Calculated properties

Formula & Symmetry & System & Functional & Remark & Interaction energy of the pair (negative for attraction) [eV] \\
\hline
Sc$_8$S$_4$AsSe$_7$ & C2 & two solute atoms near each other & r²SCAN+SOC & doubtful: it includes the strain energy of another functional's geometry & -1.177 \\
Hf$_4$Zn$_5$GaAl$_6$ & Fmmm & dopant pair: middle & r²SCAN+SOC & doubtful: it includes the strain energy of another functional's geometry & 0.006 \\
Ga$_3$Al$_{19}$In$_2$Sb$_{24}$ & P3 & distant dopant pair & MS-B86bl & doubtful: it includes the strain energy of another functional's geometry & 0.008 \\
Ga$_6$Al$_2$P$_2$SiSb$_5$ & Amm2 & distant dopant pair & rMS-RPBEl & doubtful: it includes the strain energy of another functional's geometry & 0.092 \\
Cd$_9$SnSe$_8$ & R3m & distant dopant pair & PBE0-1/3 & doubtful: it includes the strain energy of another functional's geometry & -0.330 \\
MgCd$_7$Se$_4$Te$_4$ & Cm & dopant pair: middle & r2SCAN & doubtful: the cells may differ in a second way, such as a distortion that only some of them made, so their differences needn't come from the stated change & 0.103 \\
Y$_7$LuAsP$_3$Te$_4$ & Cm & two solute atoms near each other & PET-OMat-S (machine-learned potential) & - & 0.002 \\
Sr$_4$Sn$_2$PO$_7$ & Cm & dopant pair: middle & HSE06 & doubtful: it includes the strain energy of another functional's geometry & -4.176 \\
La$_6$Sc$_3$CoPt$_5$ & C2/m & distant dopant pair & r²SCAN+SOC & doubtful: it includes the strain energy of another functional's geometry & -0.006 \\
InGa$_7$AsP$_7$ & Pm & dopant pair: middle & MS-B86bl & doubtful: it includes the strain energy of another functional's geometry & 0.089 \\
NaMg$_7$C$_{12}$ & P1 & dopant pair: middle & LDA & doubtful: it includes the strain energy of another functional's geometry & -0.017 \\
Cd4P7Te & P1 & far pair & HSE06 & doubtful: it includes the strain energy of another functional's geometry & -0.728 \\
Cd$_9$Al$_2$Zn$_{13}$O$_{24}$ & P31m & dopant pair: middle & r²SCAN+rVV10 & doubtful: the reference from which the result counts may be unsound & 1.131 \\
Mg7AgSi4 & Cm & far pair & HSE06 & doubtful: it includes the strain energy of another functional's geometry & 0.070 \\
Mn$_7$FeAl$_8$ & Cmmm & dopant pair: middle & HSE06 & doubtful: it includes the strain energy of another functional's geometry & -0.155 \\
MgAg$_5$Bi$_2$Se$_8$ & P$\bar{4}$2m & dopant pair: middle & PET-OMat-S (machine-learned potential) & - & -0.033 \\
Ga$_7$AlSiAs$_7$ & P1 & distant dopant pair & SOGGA & doubtful: it includes the strain energy of another functional's geometry & 0.158 \\
Mg$_2$Ag$_2$Ga$_2$Se$_5$I & Cm & dopant pair: middle & r2SCAN & doubtful & -0.380 \\
In2Ga5GeP2Sb6 & Cm & middle pair & HSE06 & doubtful: it includes the strain energy of another functional's geometry & -0.449 \\
Sc11Ti2Cu13O26 & P1 & far pair & MACE-MPA-0+D3(BJ) (machine-learned potential) & doubtful: the cells may differ in a second way, such as a distortion that only some of them made, so their differences needn't come from the stated change & 0.270 \\
Co$_8$Al$_7$W & Cmmm & dopant pair: middle & EAM (force field) & - & 0.151 \\
Ti$_7$BiGa$_4$N$_4$ & P$\bar{6}$m2 & dopant pair: middle & OFR2 & doubtful: it includes the strain energy of another functional's geometry & -0.418 \\
Li2H2Zn2C2SeO7 & Cm & close pair & r2SCAN & - & 0.035 \\
TaMo$_{11}$Ir$_4$ & P1 & dopant pair: middle & optPBE-vdW & doubtful: it includes the strain energy of another functional's geometry & -0.001 \\
CdIn$_7$P$_4$As$_3$Sb & P1 & distant dopant pair & PBEsol & doubtful: the cells may differ in a second way, such as a distortion that only some of them made, so their differences needn't come from the stated change & 0.303 \\
Nb$_2$PtRh$_5$ & P4/mmm & distant dopant pair & HSE06 & doubtful: it includes the strain energy of another functional's geometry & 0.171 \\
MgCd5Zn6S9Se3 & Cm & far pair & SCAN+rVV10 & doubtful: it includes the strain energy of another functional's geometry & 0.200 \\
Ge$_6$Si$_9$Sb & P1 & two solute atoms near each other & WC & doubtful: it includes the strain energy of another functional's geometry & 0.346 \\
Ag$_9$Ga$_2$Sn$_{16}$ & Cm & two solute atoms near each other & r2SCAN & doubtful & 0.045 \\
Pt3Pd3S11Cl & C2/m & middle pair & r2SCAN & doubtful: it includes the strain energy of another functional's geometry & 0.424 \\
Pt$_8$GaCu$_7$ & C2/m & two solute atoms near each other & PBEsol & doubtful & 0.081 \\
Ba$_6$Ni$_2$SiO$_7$ & P1 & dopant pair: middle & r²SCAN+rVV10 & doubtful: it includes the strain energy of another functional's geometry & -1.532 \\